corundum (Al2O3), O_i–Cl_O, charge 0, spin 1/2, about C1 symmetry / PBEsol on HSE06 geometries (remark: this charge is never the stable one) / net spin magnetization summed over all Al sites 0.00 electrons / net spin magnetization summed over all Cl sites 0.00 electrons / net spin magnetization summed over all O sites 1.00 electrons
CH2 on Al-terminated Ni2Al3(10-11) / rev-vdW-DF2 (remark: this method missed its lab check) / ΔEf [CH4(g)/H2(g) reference] 0.23 eV